Simulation summary

formula & system & method & remark & result \\
\hline
cyclo[CCCCCH(O)CH] surface species on molybdenum (110) & - & optB88-vdW//rev-vdW-DF2 & the same calculation in rev-vdW-DF2 missed its lab check & formation energy referenced to gas-phase H2O, CH4 and H2 6.43 eV \\
Sn at the Cu(111)/TiN(111) coincidence interface with Ti-terminated TiN & Γ = 1/0.66 atoms/nm², 4:3 interface supercell, twisted by 30°, TiN lattice strained -2.4% and -2.4% & RPBE & the same calculation in r2SCAN missed its lab check; an idealized interface, with no sites tried inside the TiN; the conductor would break within itself first & ΔW_sep per solute atom (Rice-Wang), solute on the Cu fracture surface, negative for embrittlement -0.78 eV \\